| compound | space group | functional | ⟨ε<sub>2</sub>^inter⟩ (λ = 800–2500 nm) | average C<sub>abs</sub>/V of a small sphere in water (λ = 700–1350 nm) [μm² per μm³] | average C<sub>abs</sub>/V of a small sphere in water (λ = 400–700 nm) [μm² per μm³] |
|---|---|---|---|---|---|
| BaNb<sub>4</sub>O<sub>6</sub> | P4/mmm, No. 123 | r²SCAN | 7.4 | 5.8 | 16.8 |
| Hf<sub>2</sub>Pt<sub>3</sub> | I4/mmm, No. 139 | r2SCAN+rVV10 | 20.2 | 9.5 | 11.3 |
| PrIr₃Al₂ | P6/mmm, hexagonal | r²SCAN | 39.7 | 4.6 | 18.0 |
| Sc<sub>2</sub>S | P4/nmm, No. 129 | r²SCAN | 29.5 | 7.5 | 29.2 |
| Ni<sub>4</sub>SiB | Pnma, No. 62 | r²SCAN | 27.4 | 6.6 | 16.2 |
| Zr<sub>2</sub>SiSb<sub>3</sub> | P2<sub>1</sub>/m, No. 11 | r²SCAN | 18.8 | 3.7 | 8.4 |
| VAl | Cmmm | r²SCAN | 24.0 | 3.8 | 10.8 |
| Ta<sub>2</sub>Se | P6<sub>3</sub>/mmc, No. 194 | r2SCAN+rVV10 | 29.2 | 6.4 | 10.3 |
| ZrTa<sub>5</sub>C<sub>5</sub> | C2/m, No. 12 | r²SCAN | 32.8 | 5.8 | 13.8 |
| Lu<sub>5</sub>Co<sub>2</sub>B<sub>6</sub> | R-3m, No. 166 | r²SCAN | 16.6 | 3.78 | 10.0 |
| Nb<sub>5</sub>Cu<sub>4</sub>Si<sub>4</sub> | I4/m, No. 87 | r²SCAN | 38.0 | 4.4 | 12.5 |
| Fe<sub>2</sub>Co<sub>3</sub>Si | P-3m1, No. 164 | r²SCAN | 12.1 | 6.4 | 12.8 |